{"compound": "beta-Si3N4", "space_group": "P63/m", "system": "B on Si's site next to B on Si's site, charge -1, spin 1/2, about Cs symmetry, nucleus: N with 1 B at 1.59 Å and 2 Si at 1.73 Å, 2.65 Å from the atom with the most spin, mean of 2 alike", "method": "r2SCAN on HSE06 geometries", "remark": "in a test radical the isotropic part was over 25% off the all-electron value", "a_iso(¹⁴N) [MHz]": 3.37, "¹⁴N anisotropic hyperfine constant b (A∥ = a + 2b) [MHz]": 1.27}
{"compound": "wurtzite GaN", "space_group": "P6₃mc", "system": "Ti_Ga defect, charge 0, spin 1/2, about Cs symmetry, nucleus: N with 3 Ga at 1.94 Å and 1 Ti at 2.04 Å, 2.04 Å from the atom with the most spin", "method": "DFT-HSE06", "a_iso(¹⁴N) [MHz]": -3.72, "¹⁴N anisotropic hyperfine constant b (A∥ = a + 2b) [MHz]": 0.81, "¹⁴N nuclear quadrupole coupling constant [MHz]": -1.48, "asymmetry parameter η": 0.26, "Voronoi atomic spin population ρ [electrons]": 0.018, "s-projected spin magnetization within the atom's PAW sphere [electrons]": -0.001}